compound; system; functional; remark; result
TaN(001)–amorphous Al2O3–TaN(001) junction; model's 9 Ta atoms bonded to six N and one Ta in the electrode in a stack; PBEsol on r²SCAN geometries; "atoms' shifts narrowly missed their lab check; one small model of the interface; the stack has a lower, rebuilt form"; "mean initial-state Ta 4f CLS relative to the average BE in the electrode interior -0.35 eV; Ta 4f ΔBE (initial state, min) vs. the electrode-interior average -0.54 eV; maximum initial-state Ta 4f binding energy minus the mean value inside the electrode -0.22 eV"
Ni(111) (clean surface); "surface Ni atom (bonded to H and 9 Ni; level with the adsorbate-free surface's top heavy atom; one of 4 alike) beside the adsorbed product of the step H2 → H* + H* (H2 dissociates at a bond to H), coverage 1.20 × 10¹⁴ cm⁻²"; RPBE ΔSCF on r²SCAN+rVV10 geometries; "the product may have lower forms; about the mean of a spin-split line"; Ni 2p3/2 core-level shift with respect to the substrate line -0.21 eV
amorphous In-Ga-Zn oxide (In:Ga:Zn = 2:1:3); "O atom (bonded to 1 In and 3 Zn; to 4 Zn without the defect; 2.71 Å from the defect) at an O vacancy holding one H (charge +1; as H on metal; the missing O was bonded to 1 Ga and 2 Zn; nearest metals Ga at 1.8 Å, Zn at 1.9 Å, Zn at 2.1 Å, Zn at 2.9 Å and Ga at 3.3 Å)"; HSE06 on r²SCAN geometries; "such values missed their lab check; a learned potential made the glass"; C_Q(¹⁷O) 1.32 MHz
zinc monoxide; substitutional Mo impurity at the Zn site, q = +2, 2 unpaired spins; r2SCAN meta-GGA; its structure depends on the supercell's size; "Mo–O distance to the 3 nearest O neighbors 1.93 angstrom; distance between Mo and its 4th closest O neighbour 2.09 angstrom; distance between Mo and its 5th closest O neighbour 2.23 angstrom"
H-terminated 3C-SiC(001)-(2×1); "reaction SiH2Cl2(g) + H* → SiH2Cl* + HCl(g) (exchange with a surface group; the two bonds swap partners) at a surface Si atom, A = 1.52 nm² per surface cell"; ωB97M-V//r²SCAN+rVV10; not checked against measurements; "Ea (relative to the adsorbed state) 2.90 eV; relative energy of the transition state (zero = separated reactants) 2.51 eV; reverse reaction barrier relative to the adsorbed product state 1.75 eV; maximum uphill energy along the full pathway through desorption, from any state to any later one 2.90 eV"
adsorbed Si2H6 on the Si-terminated tetragonal-phase MoSi2(112) slab with a preadsorbed (CH3)3CN coverage of 2.4 nm⁻²; in-plane cell area 1.65 nm²; rev-vdW-DF2; -; "longest intra-adsorbate Si-H bond length 1.50 angstrom; d(Si–Si) in the adsorbate 2.35 angstrom"
Cu atom replacing Si at the coincident-lattice interface between tetragonal MoSi2(110) and the Si-terminated (111) face of 3C-SiC; areal solute density 1/0.71 nm⁻², commensurate 4:9 surface cells, θ = 0.1°, ε(SiC) = -2%, -2.3%; DFT (PBEsol); "the same calculation in r2SCAN missed its lab check; an idealized interface, with no sites tried inside the SiC; includes a transfer of charge that parted faces wouldn't have"; solute-induced change in the work of separation per solute atom in the Rice-Wang model, solute on the SiC side after fracture (negative = embrittling) 0.36 eV
Mn on a Si site at the Σ5 (310)[001] symmetric tilt grain boundary of CaF2-type CoSi2; Si-site substitution in the boundary plane, coverage one solute per 0.89 nm²; r2SCAN meta-GGA; not checked against measurements; segregation energy from substitutional solution in the CoSi2 bulk (negative when the solute is bound) -0.99 eV
interstitial Ag in organosilicate glass (SiCOH) where methyl groups number one-third of the Si atoms; q = +1, ensemble mean over amorphous models, lowest-energy site in each; r2SCAN meta-GGA; "this method missed its lab check; the glass is a bond-switching model"; nearest-neighbour distance from Ag 2.34 angstrom
bilayer of PtSSe (Se-Pt-S from the bottom) on GaS sliding from AbbA BcA to AbbA CaB stacking; stacking written from the bottom layer up, anion sites capitalized, lattice mismatch fully accommodated by strain; HSE06-D3(BJ) on r²SCAN+rVV10 geometries; not checked against measurements; "change in the electrostatic potential step (top vacuum minus bottom vacuum) 66.6 mV; switchable 2D polarization (half the absolute change in out-of-plane dipole moment per unit area) 0.295 pC/m"
amorphous SiO2 with a surface OH density of 4.1 nm⁻²; band of the symmetric Mo-Cl stretch of Cl bonded to Mo (one mode per cell) at the reacting site after the step O-H* + O-MoOCl3* → (O)2MoOCl2* + HCl (earlier: MoOCl4 binds at O-H and loses Cl as HCl), in-plane cell area of 1.5 nm²; r²SCAN+rVV10; "such values missed their lab check in r2SCAN+rVV10; one small patch, and a learned potential made the glass; the product may have lower forms; less sure, as it couples to atoms that were held"; "harmonic wavenumber 395 cm-1; harmonic wavenumber ν̃ of the deuterated analogue (D instead of H) 396 cm-1"
interstitial O near the HfO2/GaN(0001) interface; d = 4.4 Å into a-HfO2 from interface 2 (GaN N face (000-1) / HfO2), 3×Hf + 1×O in the 0 state, 4×Hf in the -2 state; TASK; "one site in one model; a metastable level in HSE06; includes a wider rearrangement of the stack; not converged with the cell's size; the same calculation in HSE06 missed its lab check"; Et − Ev (0/-1), GaN 0.99 eV
Cu(100) (clean surface); "F atom (in F3S, which has no bond to the surface; bonded to S; one of 3 alike) of reacted SF6 (split into F3S (with no bond to the surface) and 3 × F (on Cu)), coverage 0.99 × 10¹⁴ cm⁻²"; r²SCAN on r²SCAN+rVV10 geometries; other products may be lower; "ground-state partial charge on F from Bader analysis -0.66 e; range of initial-state F 1s core-level shifts among like atoms (max − min) 0.24 eV"
aqueous oxidation of the Si-B bond of SiH2(OH)-BH3⁻ (a cluster model of boron-doped silicon) by H2SO5; microsolvated by 3 additional waters, 1 M etchant with its components preassociated, oxidation via a stepwise route; LC-ωPBE-D3(BJ)/SMD//B3LYP-D4; this method missed its lab check; "Gibbs energy of the fourth transition state relative to the separated reactants (B-O forms, Si-B breaks, O-O breaks and 2 H transfers, 25 °C) 84.4 kJ/mol; product-complex free energy at 25 °C, referenced to the free reactants -491.3 kJ mol⁻¹"
(001)-oriented monoclinic HfO2 after surface hydroxylation (7.6 × 10¹⁴ OH/cm² in bridging sites); "Cl atom (bonded to Hf, and to Hf of the surface; accepting an H bond from O) of intact adsorbed HfCl4, coverage 0.95 × 10¹⁴ cm⁻²"; PBEsol ΔSCF on r²SCAN+rVV10 geometries; "its lab check passed, but had no case like this; partly dissociated, with a bond stretched by over 18%"; binding energy Eb of the chlorine 2p3/2 level with respect to the vacuum level of the surface without adsorbates (calibrated to one measured line) 203.90 eV
amorphous indium zinc oxide with an atomic In:Zn ratio of 1:5; "O atom (bonded to 1 In and 3 Zn; 3.60 Å from the defect) at interstitial H (charge +1; as a hydroxyl; nearest metals Zn at 2.2 Å, Zn at 2.3 Å, Zn at 2.5 Å, Zn at 2.8 Å and Zn at 2.9 Å)"; LAK on r²SCAN geometries; "such values missed their lab check; a learned potential made the glass"; C_Q(¹⁷O) 1.47 MHz